Simulation summary

Compound  Symmetry  Method  Result
wolframite-type NaScW$_{2}$O$_{8}$  -  r2SCAN + spin-orbit coupling  valence-band spin splitting 0.00 meV; α (VB spin splitting) 0.00 eV Å; spin-orbit-induced spin splitting in the conduction band 0.00 meV; conduction-band spin-splitting coefficient α 0.00 eV Å
CuZnO(AsO$_{4}$)  No. 58  r2SCAN + spin-orbit coupling  valence-band spin splitting 0.00 meV; α (VB spin splitting) 0.00 eV Å; spin-orbit-induced spin splitting in the conduction band 0.00 meV; conduction-band spin-splitting coefficient α 0.00 eV Å
C$_{11}$H$_{11}$BrO$_{2}$  No. 2  r2SCAN + spin-orbit coupling  valence-band spin splitting 0.00 meV; α (VB spin splitting) 0.00 eV Å; spin-orbit-induced spin splitting in the conduction band 0.00 meV; conduction-band spin-splitting coefficient α 0.00 eV Å
Pb$_{2}$In$_{2}$Si$_{2}$O$_{9}$  No. 33  r2SCAN + spin-orbit coupling  valence-band spin splitting 0.00 meV; spin-orbit-induced spin splitting in the conduction band 0.00 meV; conduction-band spin-splitting coefficient α 0.08 eV Å
NaMgBeF$_{5}$  No. 15  r2SCAN + spin-orbit coupling  valence-band spin splitting 0.00 meV; α (VB spin splitting) 0.00 eV Å; spin-orbit-induced spin splitting in the conduction band 0.00 meV; conduction-band spin-splitting coefficient α 0.00 eV Å
TlCaO2Br  P21/m  r2SCAN + spin-orbit coupling  valence-band spin splitting 0.00 meV; α (VB spin splitting) 0.00 eV Å; spin-orbit-induced spin splitting in the conduction band 0.00 meV; conduction-band spin-splitting coefficient α 0.00 eV Å
LiRa$_{2}$ReO$_{6}$  No. 225  r2SCAN + spin-orbit coupling  valence-band spin splitting 0.00 meV; α (VB spin splitting) 0.00 eV Å; spin-orbit-induced spin splitting in the conduction band 0.00 meV; conduction-band spin-splitting coefficient α 0.00 eV Å
Ag$_{2}$In$_{2}$SiS$_{6}$  No. 9  r2SCAN + spin-orbit coupling  valence-band spin splitting 0.00 meV; spin-orbit-induced spin splitting in the conduction band 0.00 meV